Computed values

| compound | symmetry | case | functional | remark | result |
|---|---|---|---|---|---|
| Sr2CoZnO2Se2 | P3m1 | - | DFT (PBEsol) | not the ground state | K$_{0}$ 61 GPa |
| BeZn$_{3}$Te$_{3}$S | Cm | - | PBEsol+D3 | - | electron effective mass 0.15 m_e |
| In2CuO4 | P4/ncc | on the lattice of Bi2CuO4 | SevenNet-0 (machine-learned potential) | - | lowest zone-center optical phonon frequency (negative if imaginary) 17.41 cm-1 |
| Nb$_{2}$Co$_{3}$Pd | C2 | - | DFT (PBEsol) | - | heat of formation -0.07 eV/atom |